According to TASK, the near-interfacial P_Si defect with H incorporated in HfSiO4-on-Si(001) (3.2 Å into the Si from interface 1, the upper (001) face of Si against HfSiO4) (remark: one site in one model; its depth differs with its charge; the same calculation in HSE06 missed its lab check) has a transition level above valence band of Si (+2/0) of 0.26 eV.

According to DFT-HSE06, interstitial H near the interface of SiO2 on Si(001) (model 3) (1.3 Å into the amorphous SiO2 from interface 1, bonded to 1 Si at charge +1, bonded to 1 Si at charge -1) (remark: one site in one model; one charge is only metastable; its rebonding leaves an atom further out short of a bond; the H stays a proton, with its electrons on the stack's own atoms; this method missed its lab check) has a transition level above valence band of Si (+1/0) of 1.45 eV, a transition level below conduction band of Si (+1/0) of -0.33 eV, a transition level above valence band of amorphous SiO2 (+1/0) of 4.96 eV, a transition level below conduction band of amorphous SiO2 (+1/0) of 2.51 eV, a transition level above valence band of Si (0/-1) of 1.14 eV and a transition level below conduction band of Si (0/-1) of -0.01 eV.